* Y₂Nb₂O₇ (No. 109): DFT-r2SCAN magnetization M 0.00 μB/atom
* ScTi₂N₃ (No. 139): DFT-r2SCAN magnetization M 0.00 μB/atom
* Zn₃Mo₂O₉ (No. 11): DFT-r2SCAN magnetization M 0.00 μB/atom
* KSbTe₂ (No. 227): r2SCAN+rVV10 magnetization M 0.00 μB/atom
* Li₂H₄TeO₆ (No. 12): r2SCAN+rVV10 magnetization M 0.00 μB/atom
* Li₂Cu₃F₈ (No. 212): r2SCAN+U (remark: the magnetic order is undecided) magnetization M 0.23 μB/atom
* RbSrBO₃ (No. 198): DFT-r2SCAN magnetization M 0.00 μB/atom
* NaTbS₂ (No. 227): DFT-r2SCAN (remark: 4f moments left out) magnetization M 0.00 μB/atom
* Na3NbO4 (C2/m): DFT-r2SCAN magnetization M 0.00 μB/atom
* LiCa4GaAs2Te3 (P2/m): r2SCAN+rVV10 magnetization M 0.00 μB/atom
* BaHgS₂ (No. 140): r2SCAN+rVV10 magnetization M 0.00 μB/atom
* TaNi5PdTe2 (C2/m): DFT-r2SCAN magnetization M 0.00 μB/atom
* Pb₂Sc₇N₆ (No. 194): r2SCAN+rVV10 (remark: the magnetic order is undecided) magnetization M 0.04 μB/atom
* La₃AlHf₅Se₃S₁₀ (No. 12): DFT-r2SCAN magnetization M 0.00 μB/atom
* Na₂Zr₇N₁₀ (No. 12): DFT-r2SCAN magnetization M 0.00 μB/atom
* KLiY₂Ge₂S₆ (No. 148): r2SCAN+rVV10 magnetization M 0.00 μB/atom
* CoOs4Ir4Au (P-3m1): DFT-r2SCAN (remark: the magnetic order is undecided) magnetization M 0.00 μB/atom
* Hg₂OCl (No. 13): r2SCAN+rVV10 magnetization M 0.00 μB/atom
* AcNb₃O₉ (No. 33): DFT-r2SCAN magnetization M 0.00 μB/atom
* ordered GeTe₀.₄S₁.₆ (No. 81): DFT-r2SCAN magnetization M 0.00 μB/atom
* V₂B₅ (No. 12): DFT-r2SCAN magnetization M 0.00 μB/atom
* Ni₃Pt₅ (No. 65): DFT-r2SCAN magnetization M 0.58 μB/atom
* LiPd₂Sn (No. 225): DFT-r2SCAN magnetization M 0.00 μB/atom
* Sc₅Ru₃ (No. 123): DFT-r2SCAN magnetization M 0.00 μB/atom